DFT results

DFT (LDA) predicts that MgScTiCSn (space group Pmmm) (remark: doubtful: it includes the strain energy of another functional's geometry) has a ΔH_mix relative to MgSc₂CSn (P4/mmm) and MgTi₂CSn (P4/mmm) of 17.70 meV per atom.